- AlAg2Co [P3m1]: EAM (force field) shear modulus (Hill average) 38.92 GPa, Young's modulus (Hill average) 104.8 GPa, elastic constant C11 190.7 GPa, elastic constant C12 103.7 GPa, elastic constant C13 73.80 GPa, elastic constant C33 155.9 GPa
- W4AlNi [R-3m]: GGA-PBEsol density of states within about 0.2 eV of the Fermi level 0.508 states/eV per atom
- Al2BiLaO6 [P4/mmm]: DFT-LDA (remark: doubtful) hole mass (harmonic mean over directions) 1.174 m_e
- TaScSr2O6 [P4/mmm]: WC hole mass (harmonic mean over directions) 1.429 m_e
- CrCoAs [P4/nmm]: r2SCAN+rVV10 net moment 0.8 μB per atom
- ZnMgBr4 [P2/m]: PBEsol+D3 volume 25 Å³ per atom
- Y2Se3 [Pnma]: DFT-LDA (remark: doubtful: it includes the strain energy of another functional's geometry) energy of formation -2.0 eV per atom
- HfV2MoN4 [P2/m], -0.8% biaxial strain in the (001) plane: GGA-PBE volume 10 Å³ per atom
- ZrHfLaLiO6 [I-4]: MACE-MPA-0 (machine-learned potential) volume 14 Å³ per atom
- CrCu2Ba2O5 [Immm]: r²SCAN net moment 0.0 μB per atom
- Ru2ScKO6 [I-42m]: SevenNet-l3i5 (machine-learned potential) energy of formation -1.5 eV per atom
- Sn3Ge3Si2 [P3m1], under 3 GPa pressure: GGA-PBE change in volume -5.303 %